Compound & Symmetry & Functional & Result \\
\hline
Pd2TbP2 & I4/mmm & a learned potential, quasi-harmonic to first order, on a structure that the potential relaxed and DFT didn't & mean linear thermal expansivity at 300 K calculated with a machine-learned force field (MLFF) 14.2 ppm/K; thermodynamic Grüneisen parameter at 300 K computed with a machine-learned interatomic potential 2.64; αV KT (300 K, ML potential) 6.26 MPa/K; αa(300 K) from a machine-learned interatomic potential 10.1 ppm/K; MLIP-predicted axial thermal expansion coefficient αb at 300 K 10.1 ppm/K; linear thermal expansion coefficient αc at 300 K calculated with a machine learning interatomic potential 22.2 ppm/K \\
Sr2Li3I7 & C2/m & r2SCAN+rVV10 & computed band gap 3.7 eV \\
ZnHfN2 & P3m1 & an optimally tuned hybrid with spin-orbit coupling & computed band gap 3.3 eV \\
Li2MgGa & F-43m & anisotropic Eliashberg theory in r2SCAN & Tc (anisotropic Eliashberg, r2SCAN) 0.1 K \\
Hg2RbAsBr2 & P-4m2 & DFT (r2SCAN) & computed smallest valence-to-conduction band separation at the same k-point 0.84 eV \\
CuTlTe & P213 & r2SCAN+rVV10 & mean atomic volume 27 Å³ per atom \\
Hg2Sr2I & P63/mmc & DFT-PBEsol & mass density 6.74 g/cm^3; DOS(EF) 0.51 per eV per atom \\
Ba2ScHO3 & I4mm & r2SCAN+rVV10 & mean refractive index change per unit pressure 4.89 10⁻³ per GPa; max. stress optical coefficient (SOC) 4.58 per TPa; maximum acousto-optic figure of merit M2 for longitudinal waves 3.82 10⁻¹⁵ s³/kg; maximum Brillouin figure of merit n⁷p²/(ρv) 87.0 10⁻⁹ m² s/kg \\
La8O8Te3Se & P4/mmm & DFT (r2SCAN) & mean atomic volume 22 Å³ per atom \\
Nb3Y2Ge4 & P21/c & a learned potential, at 300 K with vibrations, on a structure that the potential relaxed and DFT didn't & MLIP atomic volume at 300 K with phonon contributions 18.71 Å³ per atom \\
Mg2TaN3 & Imm2 & hybrid DFT (HSE06) & computed smallest valence-to-conduction band separation at the same k-point 2.64 eV \\
lithium metavanadate (LiVO3) & R3c & r2SCAN+rVV10 & lowest optical phonon frequency 188 cm⁻¹; highest Γ-point phonon frequency including LO–TO splitting 933 cm⁻¹ \\